Calculated properties

Compound, Space group, Theory, Result
C14H13N3O7, P-1, r²SCAN+rVV10, mean Bader charge (C) 0.23 e; mean Bader charge (H) 0.23 e; mean Bader charge (O) -0.81 e; mean Bader charge (N) -0.16 e
TiZnInGa, Pmmm, r2SCAN meta-GGA, mean Bader charge (Ti) 1.15 e; mean Bader charge (Zn) -0.31 e; mean Bader charge (In) -0.29 e; mean Bader charge (Ga) -0.55 e
Sr6RhPd, Amm2, r²SCAN+rVV10, mean Bader charge (Sr) 0.84 e; mean Bader charge (Rh) -2.67 e; mean Bader charge (Pd) -2.37 e
Cs2PaUS6, Fm-3m, r²SCAN+rVV10, mean Bader charge (Cs) 0.82 e; mean Bader charge (Pa) 2.34 e; mean Bader charge (U) 2.19 e; mean Bader charge (S) -1.03 e
RaCaMgP2, Cmc21, r²SCAN+rVV10, mean Bader charge (Ra) 1.36 e; mean Bader charge (Ca) 1.40 e; mean Bader charge (Mg) 1.57 e; mean Bader charge (P) -2.17 e
Fe2Se3S, Pm, r2SCAN meta-GGA, mean Bader charge (Fe) 0.67 e; mean Bader charge (Se) -0.27 e; mean Bader charge (S) -0.53 e
K2MgNpO6, Fm-3m, r2SCAN meta-GGA, mean Bader charge (K) 0.85 e; mean Bader charge (Mg) 1.77 e; mean Bader charge (Np) 2.90 e; mean Bader charge (O) -1.06 e
In2Ta3Se6, P-6m2, r²SCAN+rVV10, mean Bader charge (In) 0.47 e; mean Bader charge (Ta) 1.53 e; mean Bader charge (Se) -0.92 e
Ba5Cr3O12F, P63, r²SCAN+U, mean Bader charge (Ba) 1.65 e; mean Bader charge (Cr) 2.06 e; mean Bader charge (O) -1.13 e; mean Bader charge (F) -0.86 e
ScHf2Pd2, P4/mbm, r2SCAN meta-GGA, mean Bader charge (Sc) 1.25 e; mean Bader charge (Hf) 1.33 e; mean Bader charge (Pd) -1.95 e
NiPdP, P-62m, r2SCAN meta-GGA, mean Bader charge (Ni) 0.24 e; mean Bader charge (Pd) 0.05 e; mean Bader charge (P) -0.28 e
BaAu2Zn3, C2/m, r2SCAN meta-GGA, mean Bader charge (Ba) 1.31 e; mean Bader charge (Au) -1.04 e; mean Bader charge (Zn) 0.26 e
WCrSi2, P4mm, r2SCAN meta-GGA, mean Bader charge (W) 0.03 e; mean Bader charge (Cr) 0.39 e; mean Bader charge (Si) -0.21 e
K2Au2P2Se6, C2/m, r²SCAN+rVV10, mean Bader charge (K) 0.84 e; mean Bader charge (Au) -0.03 e; mean Bader charge (P) 0.40 e; mean Bader charge (Se) -0.40 e
Ba2ReH7, Fmm2, r2SCAN meta-GGA, mean Bader charge (Ba) 1.46 e; mean Bader charge (Re) 0.60 e; mean Bader charge (H) -0.50 e
Sr2Pd3Ga9, C2/c, r2SCAN meta-GGA, mean Bader charge (Sr) 1.28 e; mean Bader charge (Pd) -0.90 e; mean Bader charge (Ga) 0.01 e